SnSi2Ge3 (I-4m2) ((001) biaxial strain, ε = +0.75%) was studied in PBE, where its mean atomic volume equals 24.7 Å³ per atom.
A sheet of WZrS4 was studied in PBEsol, where its electronic DOS in a window of about ±0.2 eV centered on the Fermi energy equals 0.583 states/eV per atom.